DFT results

WOF2* dissociation to WF2* + O* at the (110) surface of tungsten by rev-vdW-DF2 (remark: the barrier may be too low, as DFT didn't follow the whole path) -> W-O distance in the transition state (breaking bond) 2.62 Å, magnitude of the transition state's imaginary frequency (rigid slab) 16 cm-1, net Bader charge on the adsorbate in the transition state -1.38 e, zero-point correction to the forward barrier -0.02 eV
the reaction W(OH)F4* → WF4* + OH* on Si-terminated tetragonal WSi2(112) by rev-vdW-DF2 -> W-O distance in the transition state (breaking bond) 2.98 Å, magnitude of the transition state's imaginary frequency (rigid slab) 53 cm-1, net Bader charge on the adsorbate in the transition state -1.51 e, zero-point correction to the forward barrier -0.03 eV